Simulation summary

Q: What does RPBE//rev-vdW-DF2 give for the cleavage of one I atom from adsorbed SiCl$_2$I to form SiCl$_2$* and I* on the Sc/Si termination of ScSi(010) (axes chosen so that c < a < b) (remark: further bonds break past the saddle)?
A: The activation energy from the adsorbed reactant is 0.09 eV.

Task: estimate the r²SCAN+rVV10//rev-vdW-DF2 result for the decomposition of the SiF adsorbate to F and Si adatoms on rhodium (100) (remark: the same calculation in rev-vdW-DF2 missed its lab check).
Answer: activation energy from the adsorbed reactant 2.25 eV

Q: What does RPBE//rev-vdW-DF2 give for the elementary step CH$_3$C(CH$_3$)CH$_3$* → CH$_3$C(CH$_2$)CH$_3$* + H* at the Al/Ru-terminated (110) surface of RuAl?
A: The activation energy from the adsorbed reactant is 0.02 eV.

Task: estimate the RPBE//rev-vdW-DF2 result for loss of CH$_3$ from adsorbed AlH(CH$_3$)$_2$, giving AlH(CH$_3$)* and CH$_3$*, on Al-terminated Al$_3$Ti(110) already carrying 3.6 N(CH$_3$)$_2$ per nm² (in-plane cell area 1.4 nm²) (remark: the layer rearranges into a higher form than its reference, and a lower one may exist; an adsorbed state may be short-lived; it may split as it lands; the saddle has no imaginary mode on a rigid slab).
Answer: activation energy from the adsorbed reactant 0.09 eV

Q: What does RPBE//rev-vdW-DF2 give for the elementary step CHCHNCH* + * → CHCHN* + CH* on Al-terminated NiAl(100)?
A: The activation energy from the adsorbed reactant is 0.68 eV.

Q: What does rev-vdW-DF2 give for SiF$_4$* dissociation to SiF$_3$* + F* over Si-terminated HfSi(210) (lattice constants b < c < a) (remark: this method missed its lab check; DFT didn't follow the whole path)?
A: The activation energy from the adsorbed reactant is 0.15 eV and the transition-state energy relative to the gas-phase reactant is -0.22 eV.

Task: estimate the optB88-vdW//rev-vdW-DF2 result for the reaction Al(CH3)3* → Al(CH3)2* + CH3* on Al/Sc-terminated Al3Sc(111) precovered with 2.5 Me-amd per nm² (2.03 nm² cell, Me-amd: N,N'-dimethylacetamidinate) (remark: the same calculation in rev-vdW-DF2 missed its lab check on clean surfaces' barriers; the layer rearranges into a higher form than its reference, and a lower one may exist; the barrier may be too high, as the path starts above the reactants' lowest state; the surface itself rearranges).
Answer: activation energy from the adsorbed reactant 0.69 eV

Task: estimate the optB88-vdW//rev-vdW-DF2 result for dissociation of adsorbed NHNH into 2 adsorbed NH on Ir(100) (remark: the same calculation in rev-vdW-DF2 missed its lab check).
Answer: activation energy from the adsorbed reactant 0.51 eV and transition-state energy relative to the gas-phase reactant -2.65 eV

Q: What does RPBE//rev-vdW-DF2 give for the reaction Zr(cyclo[C(CH3)CHCCHCH])(CH3O)(MeCp)(CH3)* → Zr(CH3O)(MeCp)(CH3)* + cyclo[C(CH3)CHCCHCH]* on Al-terminated D023-ZrAl3(110)?
A: The activation energy from the adsorbed reactant is 0.73 eV.

Task: estimate the r²SCAN+rVV10//rev-vdW-DF2 result for the Me-amd → CH$_3$NC(CH$_3$)NCH$_2$ + H step, all species adsorbed, on the Co/Si-terminated (110) surface of CoSi$_2$ (Me-amd: N,N'-dimethylacetamidinate) (remark: the same calculation in rev-vdW-DF2 missed its lab check).
Answer: activation energy from the adsorbed reactant 0.91 eV

Task: estimate the rev-vdW-DF2 result for the surface reaction Ti(N(CH$_3$)$_2$)Cl$_2$(ads) → TiCl$_2$(ads) + N(CH$_3$)$_2$(ads) on Ti$_5$Si$_3$(0001) with mixed Si/Ti termination (remark: this method missed its lab check; the program warned about an electronic state).
Answer: activation energy from the adsorbed reactant 0.58 eV

Q: What does RPBE//rev-vdW-DF2 give for CH$_3$CH$_2$I(ads) → C$_2$H$_5$(ads) + I(ads) on Ru(0001) at a Cl precoverage of 5.9 nm⁻² (in-plane cell area 1.02 nm²)?
A: The activation energy from the adsorbed reactant is 1.30 eV, the E$_a$ of the reverse step, with the products adsorbed apart as the reference is 1.78 eV and the transition-state energy relative to that on the clean surface, both referenced to the gas phase is 1.43 eV.

Q: What does rev-vdW-DF2 give for the reaction Al(N(CH3)2)2(Me-amd)* → Al(N(CH3)2)2* + Me-amd* on Al/Cu-terminated η2-CuAl(001) (axes b < c < a) (Me-amd: N,N'-dimethylacetamidinate) (remark: this method missed its lab check; the barrier may be too low, as DFT didn't follow the whole path)?
A: The activation energy from the adsorbed reactant is 0.87 eV and the transition-state energy relative to the gas-phase reactant is -2.18 eV.

Task: estimate the rev-vdW-DF2 result for the reaction Al(dmap)(CH3)* → Al(dmap)* + CH3* on Al-terminated Ni2Al3(10-11) (dmap: 1-dimethylamino-2-propoxide) (remark: this method missed its lab check).
Answer: activation energy from the adsorbed reactant 0.72 eV

Task: estimate the optB88-vdW//rev-vdW-DF2 result for CH$_2$C(OH)CHCO(ads) → CH$_2$C(O)CHCO(ads) + H(ads) on the Pt(111) surface (remark: the same calculation in rev-vdW-DF2 missed its lab check).
Answer: activation energy from the adsorbed reactant 0.58 eV and transition-state energy relative to the gas-phase reactant -2.24 eV

Q: What does optB88-vdW//rev-vdW-DF2 give for the reaction Mo(CH2CHCH2)Cp(CO)2* → Mo(CH2CHCH2)(CO)2* + (Cp)* on Mo(321) precovered with 6.6 CO per nm² (1.67 nm² cell) (remark: the same calculation in rev-vdW-DF2 missed its lab check on clean surfaces' barriers; an adsorbate's ring lies on the surface, and has nearly left its metal; the barrier may be far too high, as the path may not begin at the reactant's lowest pose; the path may rise further; only an estimate, as no saddle converged)?
A: The activation energy from the adsorbed reactant is 2.97 eV.